DFT results

* Al(CH3)2BrCl* + TaBr4* -> Ta(CH3)Br4* + Al(CH3)BrCl* on Al-terminated Al3Ta (110): r2SCAN+rVV10//rev-vdW-DF2 (remark: the same calculation in rev-vdW-DF2 missed its lab check; only an estimate, as no saddle converged) activation barrier from the separately adsorbed reactants 1.92 eV
* surface reaction HCOOH* + Cl* ⟶ HCOO* + HCl* on the Mo(321) slab: optB88-vdW//rev-vdW-DF2 (remark: the same calculation in rev-vdW-DF2 missed its lab check) activation barrier from the separately adsorbed reactants 1.47 eV